DFT results

orthorhombic barium nickel carbide (BaNiC2) (Cmcm, No. 63) | r2SCAN+rVV10 | shear modulus 60 GPa | elastic modulus 149 GPa
tetragonal Pb2TiGeO6 (P4mm, No. 99) | r2SCANh | magnetic moment 0.00 μ_B/atom
tetragonal tungsten manganese boride (W2MnB2) (P4/mbm, No. 127) | r²SCAN | maximum local moment m_max 2.43 μB | magnetization 0.00 T | magnitude of the spin polarisation P at the Fermi energy 0.0 % | energy gain of the FM state over the most stable alternative spin configuration -36 meV per magnetic atom
rhombohedral vanadium rhodium antimonide (V2RhSb3) (R-3c, No. 167) | r²SCAN | volumetric mass density 7.68 g cm⁻³ | energy relative to the most stable decomposition products 122 meV atom⁻¹ | cohesive energy E_c 4.01 eV atom⁻¹ | total DOS at the Fermi energy 0.48 per eV per atom